First-principles data

Formula & Space group & Case & Functional & Remark & Result \\
\hline
amorphous MoO$_{3}$ slab with a surface OH density of 4.1 per nm², modeling the native oxide on molybdenum & - & inhibitor layer of 3-hexyne (bound by hexyne + H* → C6H11*), 1.46 nm² supercell & rev-vdW-DF2//r2SCAN+rVV10 & r2SCAN+rVV10 missed its lab check on layers' densities and losses; one patch of a glass that a learned potential made & mean reaction energy of the molecules added between 0 and 0.7 per nm² -1.86 eV; mean reaction energy of the molecules added between 0.7 and 1.4 per nm² -1.57 eV; mean reaction energy of the molecules added between 1.4 and 2 per nm² -1.63 eV; mean reaction energy of the molecules added between 2 and 2.7 per nm² -1.53 eV; mean reaction energy of the molecules added between 2.7 and 3.4 per nm² -0.74 eV \\
bare Ru(10$\bar{1}$0) surface & - & reaction aniline → NHPh* + H* (by N-H scission), 0.92 nm² supercell & r2SCAN+rVV10 & r2SCAN+rVV10's magnetism here may be an artefact & net Bader charge of the reacting N atom at the TS -1.14 e; net Bader charge of the reacting H atom at the TS 0.07 e \\
the gas-phase reaction Zn(nacnac)2 → Zn(nacnac) + nacnac & - & nacnac: N,N'-dimethyl-2,4-pentanediiminato & ωB97M(2)//PBE0-D3(BJ) & not checked against measurements & bond dissociation energy at 298 K (as an enthalpy) 411.9 kJ/mol \\
initially bare monoclinic ZrO2(-111), after replacing 3.0 O per nm² by 2 F each & - & 1.33 nm² cell & r2SCAN+rVV10 & from a provisional projection & back-bond strength as mean ICOHP before modification, Zr–O bonds that stay intact at surface Zr bonding to 1 added F -3.88 eV; ICOHP_avg,after of retained Zr–O back bonds for surface Zr coordinated by 1 added F -4.00 eV \\
(0001) LaF$_{3}$ surface & - & reaction La* + F* + HI(g) → LaI* + HF(g) at a top La atom (originally bonded to 9 F), 1.33 nm² surface cell & ωB97M-V//r2SCAN+rVV10 & not checked against measurements & reaction energy of ligand uptake -0.23 eV \\
a-Si$_{2}$N$_{2}$O with coverages of 1.7 nm⁻² for NH$_{2}$, 3.4 nm⁻² for OH and 3.4 nm⁻² for NH & - & etch step (*O)SiF3 + HF(g) → *OH + SiF4(g) (HF breaking the last Si-O back bond; once the site has reacted with 2 HF; the site also has a dative bond to *NH2), at the Si that starts bonded to F at 1.64, F at 1.64, F at 1.67, N at 1.75 and O at 1.77 Å, whose 1.77 Å bond breaks, 1.18 nm² cell & r2SCAN+rVV10 & one patch of a glass that a learned potential made; one site of one small amorphous model; the reference surface relaxed to a lower form; the surface is metastable, as it has a lower form & highest occupied level of the slab relative to the vacuum level before reaction -6.08 eV; slab LUMO energy vs. vacuum before the reaction step -1.62 eV \\
GaP & F$\bar{4}$3m & interstitial Frank partial, Burgers vector b = 1/3⟨111⟩, dislocation line ∥ ⟨110⟩, stacking fault plane (111), most stable core found, periodic dipole array, core–core distance 19 Å & r2SCAN & not checked against measurements; the cell has little or no gap, so it may not be converged; a split core, whose energy depends on the cell & E$_{c}$ at r$_{0}$ = b, Ga/P core average 0.826 eV/Å; average line energy of the Ga- and P-terminated dislocation cores, sum of core, elastic strain and fault terms 1.089 eV/Å \\
Ca atom inserted into amorphous SiO$_{2}$ & - & total cell charge 0, mean over cells of the lowest-energy site & r2SCAN & a learned potential made the glass & Q$_{B}$(Ca) 1.61 e; net spin moment 0 Bohr magnetons \\
fcc Rh(111)/N (3.6 atoms/nm²)/fcc Rh(111) interface & - & written bottom/top, close-packed rows ∥, the two leads aligned with each other & r2SCAN & an idealized interface & Bader net charge per nm² of interface, N -3.2 e/nm² \\
gas-phase dissociation Hnacnac → CH3NHCCHC(CH3)NCH3 + CH3 & - & parent molecule: N,N'-dimethyl-2,4-pentanediimine (enamine) & PBE0-D3(BJ)//ωB97X-D3(BJ) & not checked against measurements & bond strength (BDE, 0 K) 4.23 eV \\
hcp Ti (11$\bar{2}$6)[1$\bar{1}$00] symmetric tilt boundary & - & - & r2SCAN & this method missed its lab check; a lower structure may exist & grain boundary formation energy 0.76 J m-2; excess volume per unit area 0.14 Å \\
bare Mo(110) & - & reaction W(CO)5* → W(CO)4* + CO* (further dissociation; following W(CO)6 → W(CO)5* + CO*; the grafted W is bonded to four Mo of the surface), 1.12 nm² cell & transition-state theory on RPBE//r2SCAN+rVV10 & not checked against measurements; the products lie above the transition state & base-10 logarithm of the rate constant (s⁻¹) at 100 °C, with an intermediate as the initial state 9.2; base-10 logarithm of the rate constant (s⁻¹) at 200 °C, with an intermediate as the initial state 10.0; base-10 logarithm of the rate constant (s⁻¹) at 300 °C, with an intermediate as the initial state 10.6; base-10 logarithm of the rate constant (s⁻¹) at 400 °C, with an intermediate as the initial state 11.0 \\
O-site Cl in amorphous In-Ga mixed oxide ([In]:[Ga] = 3:1) & - & charge +1, as a chloride ion, with Cl bonded to Ga at 2.33 Å, In at 2.66 Å, In at 2.67 Å & r2SCAN & a learned potential made the glass & highest harmonic frequency from a partial Hessian of the defect atoms only 272 cm^-1; Bader charge on that Cl atom -0.68 e \\
w-AlN & - & Fe interstitial (Fe$_{i}$), direction-averaged, q = +2, n$_{def}$ = 1e20 cm⁻³, carrier-phonon scattering not included & PBEsol (partly with r2SCAN force constants) + T-matrix and Boltzmann transport & the same calculation in r2SCAN missed its lab check on dopants that give free carriers; the defect's scattering is probably a little low & k$_{L}$ (T = 300 K, boundary scattering length 20 nm) 26.9 W m-1 K-1; k$_{L}$ (T = 300 K, boundary scattering length 100 nm) 56.0 W m-1 K-1; k$_{L}$ (T = 300 K, boundary scattering length 1000 nm) 98.9 W m-1 K-1 \\
CaCu$_{5}$ & P6/mmm & - & LAK & not checked against measurements & ballistic conductance per unit area across the (0001) plane 0.921 ×10¹⁵ S/m²; ballistic conductance per unit area across the (10$\bar{1}$0) plane 0.653 ×10¹⁵ S/m²; ballistic conductance per unit area across the (11$\bar{2}$0) plane 0.675 ×10¹⁵ S/m²; ballistic conductance per unit area across the (10$\bar{1}$1) plane 0.874 ×10¹⁵ S/m²; average Sharvin conductance per unit area over all plane orientations 0.783 ×10¹⁵ S/m² \\
aqueous species Zr(O$_{2}$)(OH)$_{3}$(H$_{2}$O)⁻ & - & roughly trigonal prismatic, singlet, ligand bound by 2 O; ligand, in any protonation state: peroxide & ωB97M-V/SMD//B3LYP-D4 with no outer waters & - & orbital energy of the HOMO -8.745 eV; LUMO energy level (E$_{LUMO}$, potentially a diffuse state) 0.759 eV; ΔG$_{solv}$ (implicit solvent) -343.0 kJ/mol; molecular dipole moment referenced to the center of mass 6.67 D \\